Formula; Symmetry; System; Method; Debye temperature from elastic wave velocities [K]
Mg3LuAl2N3O3; C2/m; -; PBEsol; 769.2
La2TaN3O; Immm; -; PBEsol; 459.2
MgAgZn2Te4; Ama2; -; r²SCAN; 164.3
LiLa2AgO2S2; P-4m2; -; PBEsol; 337.2
SrHOI; C2/m; keeping the SrHOBr lattice; PBEsol; 166.3
Au6PbBi; Pmm2; -; r²SCAN; 122.0
MoZrW2C4; P2/m; -; r²SCAN; 615.2
HfPd2Cu; Pmmn; -; PET-MAD-S 1.6 (machine-learned potential); 283.7